Computed values

rev-vdW-DF2 run on NO adsorbed on Ir(111), 1.03 nm² of surface per periodic cell (remark: lies above a mixture of thinner and denser layers in rev-vdW-DF2) finished: mean adsorption energy per adsorbate (negative if bound) (12.6 per nm²) = -1.89 eV, mean adsorption energy per adsorbate (negative if bound) (13.6 per nm²) = -1.74 eV
r2SCAN+rVV10//rev-vdW-DF2 run on an adlayer of NH3 on Al-terminated θ-CuAl2(001), 1.46 nm² cell (remark: not checked against measurements) finished: mean adsorption energy per adsorbate (negative if bound) (0.7 per nm²) = -1.02 eV, mean adsorption energy per adsorbate (negative if bound) (2.7 per nm²) = -0.94 eV, mean adsorption energy per adsorbate (negative if bound) (4.1 per nm²) = -0.80 eV, mean adsorption energy per adsorbate (negative if bound) (5.5 per nm²) = -0.72 eV
rev-vdW-DF2 run on adlayer of AlCl on the Al termination of Al3Ta(110), 1.4 nm² of surface per periodic cell (remark: not checked against measurements) finished: mean adsorption energy per adsorbate (negative if bound) (4.3 per nm²) = -1.93 eV, mean adsorption energy per adsorbate (negative if bound) (5.7 per nm²) = -1.94 eV, mean adsorption energy per adsorbate (negative if bound) (8.6 per nm²) = -1.92 eV, mean adsorption energy per adsorbate (negative if bound) (10.0 per nm²) = -1.80 eV, mean adsorption energy per adsorbate (negative if bound) (12.9 per nm²) = -1.41 eV
RPBE//rev-vdW-DF2 run on adlayer of NO on the Si termination of Mo3Si(110), 1.35 nm² of surface per periodic cell (remark: not checked against measurements; at best metastable in rev-vdW-DF2; a forced packing, past saturation; lies above a mixture of thinner and denser layers in rev-vdW-DF2; a structure isn't fully relaxed) finished: mean adsorption energy per adsorbate (negative if bound) (14.8 per nm²) = -0.75 eV